## LiBaLaWO6 (space group #82)
HSE results
ΔEf: -2.78 eV atom⁻¹

## BaCaCdSb2 (space group #36)
r2SCAN+rVV10 results
ΔEf: -1.07 eV atom⁻¹